Ta13VB4C12 [P-3m1]; DFT-r2SCAN; compression modulus: 333 GPa
Ti4Pt2CN2 [P-3m1]; DFT-r2SCAN; compression modulus: 237 GPa
CsReSiN4 [P-3m1]; r2SCAN+rVV10; compression modulus: 58 GPa
scandium oxide (Sc3O4) [Cmcm]; DFT-r2SCAN; compression modulus: 194 GPa